Task: estimate the GGA-PBEsol result for Hf2NbB6 in P6/mmm.
Answer: mean atomic volume 9.5 A^3/atom

Task: estimate the GGA-PBEsol result for the (10-11) face of MgNi6Ga8 in R-3 (11.2 Å slab).
Answer: D(E) averaged from about 0.2 eV below to about 0.2 eV above EF 0.379 states/eV per atom

Task: estimate the AM05 result for the (10-10) face of dititanium carbide (Ti2C) in P-3m1 (10.5 Å slab).
Answer: D(E) averaged from about 0.2 eV below to about 0.2 eV above EF 1.004 states/eV per atom

Q: What does GGA-PBEsol give for a neutral Sc vacancy in Sc2ZrIr9 in P4/mmm (24-atom cell, from the pure elements)?
A: The formation energy E_f is 5.04 eV.

Task: estimate the sX-LDA result for the Ir_W defect in barium tungstate (BaWO4) in C2/c (1-in-4 replacement).
Answer: theoretical maximum gap around the Fermi energy 1.668 eV, theoretical gap between the highest occupied and lowest unoccupied levels 1.668 eV, net spin magnetic moment per cell 1 μ_B and maximum spin magnetic moment on a single atom 0.453 μ_B

Q: What does r²SCAN give for a neutral C interstitial in MgAg2Sn in P4/mmm (32-atom cell)?
A: The D(E) averaged from about 0.4 eV below to about 0.4 eV above EF is 0.298 states/eV per atom.

Task: estimate the rev-vdW-DF2 result for NbV2Ga2 in C2/m.
Answer: D(E) averaged from about 0.4 eV below to about 0.4 eV above EF 0.705 states/eV per atom

Task: estimate the GGA-PBEsol result for the (10-10) face of Pt2ZnGe2 in P-3m1 (11.2 Å slab).
Answer: surface formation energy 1.30 J/m2

Q: What does GGA-PBEsol give for PtNiAl2 in Fm-3m?
A: The single-crystal elastic constant C44 is 102.0 GPa and the Voigt-Reuss-Hill Poisson ratio ν_VRH is 0.382.

Task: estimate the r²SCAN result for a neutral Mg vacancy (next to 4 Mg and 12 Ni) in Mg3Ni8Sn in Cm (36-atom cell).
Answer: D(E) averaged from about 0.4 eV below to about 0.4 eV above EF 0.939 states/eV per atom

Q: What does HSE06+D3 give for a sheet of Pt4S3Se5 in Pm (1 layer) (remark: doubtful)?
A: The conduction band minimum below the vacuum level is 4.15 eV.

Q: What does r²SCAN give for the (010) face of In3Al2N3P2 in Cm (5.4 Å slab)?
A: The ionization potential is 5.09 eV.

Q: What does HSE06 give for the (100) face of PdAu in Pmma (4.7 Å slab)?
A: The D(E) averaged from about 0.2 eV below to about 0.2 eV above EF is 0.487 states/eV per atom.

Q: What does GGA-PBEsol give for the (110) surface of NbVMn2 in P4/mmm (6.2 Å film) (remark: doubtful)?
A: The mean NN distance is 2.454 Å, the slab thickness between the outermost nuclei is 4.485 Å and the min. internuclear distance is 2.393 Å.

Task: estimate the HSE06 result for the Mo_Ti defect in Ti2GaC MAX phase (1-in-16 replacement).
Answer: energy of substitution 0.88 eV

Q: What does OFR2 give for Cr2Ni5Rh in I4/mmm?
A: The total magnetic moment per atom is 0.46 μB per atom.

Task: estimate the HISS result for the (11-20) surface of Pt2PdSi4 in R-3m (9.6 Å film).
Answer: D(E) averaged from about 0.2 eV below to about 0.2 eV above EF 0.221 states/eV per atom

Q: What does GGA-PBEsol give for a neutral F vacancy in CoIrF6 in R-3 (32-atom cell)?
A: The D(E) averaged from about 0.4 eV below to about 0.4 eV above EF is 0.776 states/eV per atom, the spin polarization near the Fermi level is -54.97 %, the net spin magnetic moment per cell is 14.99 μ_B and the maximum spin magnetic moment on a single atom is 2.738 μ_B.

Task: estimate the HSE03 result for Mo substituting for Ge in Hf5Ge3 in P63/mcm (1 in 12).
Answer: D(E) averaged from about 0.4 eV below to about 0.4 eV above EF 0.466 states/eV per atom

Task: estimate the HSE06 result for the Ni_Al (q = 0) defect in Y3PdNiCuAl3 in P3 (27-atom cell, chemical potentials of the pure elements) (remark: doubtful: it includes the strain energy of another functional's geometry).
Answer: formation energy E_f 1.09 eV

Task: estimate the GGA-PBEsol result for P substituting for Zn in zinc-blende ZnSe in F-43m (1 in 16).
Answer: net spin magnetic moment per cell 0.926 μ_B and maximum spin magnetic moment on a single atom 0.329 μ_B

Task: estimate the PBEsol+D3(BJ) result for the Br_S defect (5-fold site) in CsLiMgS2 in C2/m (1-in-12 replacement) (remark: doubtful: it includes the strain energy of another functional's geometry).
Answer: energy of substitution 1.64 eV

Q: What does HSE06 give for Pb substituting for Si in La2AlSi in Pmc21 (1 in 8)?
A: The D(E) averaged from about 0.4 eV below to about 0.4 eV above EF is 0.709 states/eV per atom.

Q: What does SevenNet-l3i5 (machine-learned potential) give for the (100) surface of CaZnAl in Imm2 (6.8 Å film)?
A: The surface formation energy is 0.72 J/m2.